Calculated properties

When Mg6Pd3Sn (space group P4/mmm) is calculated with DFT-r2SCAN, the r2SCAN square-wire resistivity ρ (w = 8 nm, T = 300 K) is 17.2 μΩ cm. We ran DFT-r2SCAN on Sc4O5 (space group I4/m) and found that its r2SCAN square-wire resistivity ρ (w = 8 nm, T = 300 K) is 30.1 μΩ cm. We ran DFT-r2SCAN on Zr2NbBeB5 (space group P3m1, No. 156) and found that its r2SCAN square-wire resistivity ρ (w = 8 nm, T = 300 K) is 36.7 μΩ cm. We ran DFT-r2SCAN on LaInTe (space group P4/nmm, No. 129) and found that its r2SCAN square-wire resistivity ρ (w = 8 nm, T = 300 K) is 73.3 μΩ cm.